B2 TiRu in Pm-3m, r2SCAN structure by PBEsol + Boltzmann transport with a constant mean free path (remark: not checked against measurements) => transverse orbital magnetoresistance Δρ/ρ (averaged over three axes, with field times mean free path at 100 T nm) 0.48 %, transverse orbital magnetoresistance Δρ/ρ (averaged over three axes, with field times mean free path at 1000 T nm) 30 %, longitudinal orbital magnetoresistance Δρ/ρ (averaged over three axes, with field times mean free path at 100 T nm) 0.030 %, longitudinal orbital magnetoresistance Δρ/ρ (averaged over three axes, with field times mean free path at 1000 T nm) 0.69 %
tetragonal CoGa₅Lu in P4/mmm, r2SCAN structure by r2SCAN + SOC + Boltzmann transport with a constant mean free path (remark: not checked against measurements) => transverse orbital magnetoresistance Δρ/ρ (averaged over three axes, with field times mean free path at 100 T nm) 1.4 %, transverse orbital magnetoresistance Δρ/ρ (averaged over three axes, with field times mean free path at 1000 T nm) 38 %, longitudinal orbital magnetoresistance Δρ/ρ (averaged over three axes, with field times mean free path at 100 T nm) 0.36 %, longitudinal orbital magnetoresistance Δρ/ρ (averaged over three axes, with field times mean free path at 1000 T nm) 8.9 %
1T-Nb2CS2 in P-3m1, r2SCAN structure by r2SCAN + SOC + Boltzmann transport with a constant mean free path (remark: not checked against measurements; without dispersion, so weakly bound layers or chains may lie too far apart) => transverse orbital magnetoresistance Δρ/ρ (averaged over three axes, with field times mean free path at 100 T nm) 1.5 %, transverse orbital magnetoresistance Δρ/ρ (averaged over three axes, with field times mean free path at 1000 T nm) 55 %, longitudinal orbital magnetoresistance Δρ/ρ (averaged over three axes, with field times mean free path at 100 T nm) 1.1 %, longitudinal orbital magnetoresistance Δρ/ρ (averaged over three axes, with field times mean free path at 1000 T nm) 18 %
Mn5Si3-type Zr5Si3 in P63/mcm, r2SCAN structure by r2SCAN + Boltzmann transport with a constant mean free path (remark: not checked against measurements) => transverse orbital magnetoresistance Δρ/ρ (averaged over three axes, with field times mean free path at 100 T nm) 1.6 %, transverse orbital magnetoresistance Δρ/ρ (averaged over three axes, with field times mean free path at 1000 T nm) 35 %, longitudinal orbital magnetoresistance Δρ/ρ (averaged over three axes, with field times mean free path at 100 T nm) 0.52 %, longitudinal orbital magnetoresistance Δρ/ρ (averaged over three axes, with field times mean free path at 1000 T nm) 9.3 %
monoclinic Ir₂Lu₅ in C2/c, r2SCAN structure, axes b < c < a by r2SCAN + Boltzmann transport with a constant mean free path (remark: not checked against measurements) => transverse orbital magnetoresistance Δρ/ρ (averaged over three axes, with field times mean free path at 100 T nm) 4.0 %, transverse orbital magnetoresistance Δρ/ρ (averaged over three axes, with field times mean free path at 1000 T nm) 79 %, longitudinal orbital magnetoresistance Δρ/ρ (averaged over three axes, with field times mean free path at 100 T nm) 2.1 %, longitudinal orbital magnetoresistance Δρ/ρ (averaged over three axes, with field times mean free path at 1000 T nm) 38 %
SrCdGe in Pnma, r2SCAN structure, axes b < a < c by PBEsol + Boltzmann transport with a constant mean free path (remark: not checked against measurements) => transverse orbital magnetoresistance Δρ/ρ (averaged over three axes, with field times mean free path at 100 T nm) 5.4 %, transverse orbital magnetoresistance Δρ/ρ (averaged over three axes, with field times mean free path at 1000 T nm) 120 %, longitudinal orbital magnetoresistance Δρ/ρ (averaged over three axes, with field times mean free path at 100 T nm) 1.6 %, longitudinal orbital magnetoresistance Δρ/ρ (averaged over three axes, with field times mean free path at 1000 T nm) 16 %
cubic CaPtSi in P2₁3, r2SCAN structure by PBEsol + Boltzmann transport with a constant mean free path (remark: not checked against measurements) => transverse orbital magnetoresistance Δρ/ρ (averaged over three axes, with field times mean free path at 100 T nm) 0.85 %, transverse orbital magnetoresistance Δρ/ρ (averaged over three axes, with field times mean free path at 1000 T nm) 39 %, longitudinal orbital magnetoresistance Δρ/ρ (averaged over three axes, with field times mean free path at 100 T nm) 0.38 %, longitudinal orbital magnetoresistance Δρ/ρ (averaged over three axes, with field times mean free path at 1000 T nm) 7.2 %
hexagonal AlPtZr in P6̄2m, r2SCAN structure by r2SCAN + SOC + Boltzmann transport with a constant mean free path (remark: not checked against measurements) => transverse orbital magnetoresistance Δρ/ρ (averaged over three axes, with field times mean free path at 100 T nm) 1.1 %, transverse orbital magnetoresistance Δρ/ρ (averaged over three axes, with field times mean free path at 1000 T nm) 35 %, longitudinal orbital magnetoresistance Δρ/ρ (averaged over three axes, with field times mean free path at 100 T nm) 0.47 %, longitudinal orbital magnetoresistance Δρ/ρ (averaged over three axes, with field times mean free path at 1000 T nm) 13 %
AuCu3-type Sn₃Y, r2SCAN structure by PBEsol + Boltzmann transport with a constant mean free path (remark: not checked against measurements) => transverse orbital magnetoresistance Δρ/ρ (averaged over three axes, with field times mean free path at 100 T nm) 2.6 %, transverse orbital magnetoresistance Δρ/ρ (averaged over three axes, with field times mean free path at 1000 T nm) 53 %, longitudinal orbital magnetoresistance Δρ/ρ (averaged over three axes, with field times mean free path at 100 T nm) 1.9 %, longitudinal orbital magnetoresistance Δρ/ρ (averaged over three axes, with field times mean free path at 1000 T nm) 28 %
monoclinic Bi₂Ni in C2/m, r2SCAN structure, axes b < c < a by r2SCAN + SOC + Boltzmann transport with a constant mean free path (remark: not checked against measurements) => transverse orbital magnetoresistance Δρ/ρ (averaged over three axes, with field times mean free path at 100 T nm) 1.7 %, transverse orbital magnetoresistance Δρ/ρ (averaged over three axes, with field times mean free path at 1000 T nm) 49 %, longitudinal orbital magnetoresistance Δρ/ρ (averaged over three axes, with field times mean free path at 100 T nm) 0.80 %, longitudinal orbital magnetoresistance Δρ/ρ (averaged over three axes, with field times mean free path at 1000 T nm) 25 %
orthorhombic Ga₃Hf₂ in Fdd2, r2SCAN structure, axes c < a < b by HSE06 + Boltzmann transport with a constant mean free path (remark: not checked against measurements) => transverse orbital magnetoresistance Δρ/ρ (averaged over three axes, with field times mean free path at 100 T nm) 1.3 %, transverse orbital magnetoresistance Δρ/ρ (averaged over three axes, with field times mean free path at 1000 T nm) 36 %, longitudinal orbital magnetoresistance Δρ/ρ (averaged over three axes, with field times mean free path at 100 T nm) 0.49 %, longitudinal orbital magnetoresistance Δρ/ρ (averaged over three axes, with field times mean free path at 1000 T nm) 14 %
orthorhombic Pt₂Ta in Cmcm, r2SCAN structure, axes c < b < a by HSE06 + Boltzmann transport with a constant mean free path (remark: not checked against measurements) => transverse orbital magnetoresistance Δρ/ρ (averaged over three axes, with field times mean free path at 100 T nm) 0.57 %, transverse orbital magnetoresistance Δρ/ρ (averaged over three axes, with field times mean free path at 1000 T nm) 25 %, longitudinal orbital magnetoresistance Δρ/ρ (averaged over three axes, with field times mean free path at 100 T nm) 0.32 %, longitudinal orbital magnetoresistance Δρ/ρ (averaged over three axes, with field times mean free path at 1000 T nm) 9.7 %
BaAl2Si2 in I4/mmm, r2SCAN structure by PBEsol + Boltzmann transport with a constant mean free path (remark: not checked against measurements) => transverse orbital magnetoresistance Δρ/ρ (averaged over three axes, with field times mean free path at 100 T nm) 2.4 %, transverse orbital magnetoresistance Δρ/ρ (averaged over three axes, with field times mean free path at 1000 T nm) 67 %, longitudinal orbital magnetoresistance Δρ/ρ (averaged over three axes, with field times mean free path at 100 T nm) 0.39 %, longitudinal orbital magnetoresistance Δρ/ρ (averaged over three axes, with field times mean free path at 1000 T nm) 5.7 %
tetragonal InRuSc₂ in P4/mmm, r2SCAN structure by r2SCAN + Boltzmann transport with a constant mean free path (remark: not checked against measurements) => transverse orbital magnetoresistance Δρ/ρ (averaged over three axes, with field times mean free path at 100 T nm) 1.2 %, transverse orbital magnetoresistance Δρ/ρ (averaged over three axes, with field times mean free path at 1000 T nm) 32 %, longitudinal orbital magnetoresistance Δρ/ρ (averaged over three axes, with field times mean free path at 100 T nm) 0.26 %, longitudinal orbital magnetoresistance Δρ/ρ (averaged over three axes, with field times mean free path at 1000 T nm) 3.4 %
C11b CuHf₂, r2SCAN structure by HSE06 + Boltzmann transport with a constant mean free path (remark: not checked against measurements) => transverse orbital magnetoresistance Δρ/ρ (averaged over three axes, with field times mean free path at 100 T nm) 1.7 %, transverse orbital magnetoresistance Δρ/ρ (averaged over three axes, with field times mean free path at 1000 T nm) 50 %, longitudinal orbital magnetoresistance Δρ/ρ (averaged over three axes, with field times mean free path at 100 T nm) 0.99 %, longitudinal orbital magnetoresistance Δρ/ρ (averaged over three axes, with field times mean free path at 1000 T nm) 17 %
LaPtGe in I41md, r2SCAN structure by HSE06 + Boltzmann transport with a constant mean free path (remark: not checked against measurements) => transverse orbital magnetoresistance Δρ/ρ (averaged over three axes, with field times mean free path at 100 T nm) 1.3 %, transverse orbital magnetoresistance Δρ/ρ (averaged over three axes, with field times mean free path at 1000 T nm) 39 %, longitudinal orbital magnetoresistance Δρ/ρ (averaged over three axes, with field times mean free path at 100 T nm) 0.31 %, longitudinal orbital magnetoresistance Δρ/ρ (averaged over three axes, with field times mean free path at 1000 T nm) 8.4 %